{"formula": "α-cristobalite SiO2(101) with 4.9 single silanols per nm²", "case": "band of the torsion of OH bonded to Si (mixed with the symmetric N-C stretch of CH3 bonded to N; rock of CH3 bonded to N; one mode per cell) at the reacting site after the step O-H* + SiMe2(NMe2)2 → O-SiMe(NMe2)2* + CH4, 1.6 nm² cell", "xc": "rev-vdW-DF2", "remark": "not checked against measurements; the product may have lower forms", "absolute IR intensity A per cell (E-field perpendicular to the surface) [km/mol]": 33}
{"formula": "Si(100)-(2×1), with one H on each dimer atom", "case": "band of the symmetric C-H stretch of CH3 bonded to N (3 modes per cell) at the reacting site after the step Si-H* + Hf(NEtMe)4 → Si-Hf(NEtMe)3* + HNEtMe, 1.2 nm² cell", "xc": "rev-vdW-DF2", "remark": "not checked against measurements; the product may have lower forms", "absolute IR intensity A per cell (E-field perpendicular to the surface) [km/mol]": 11}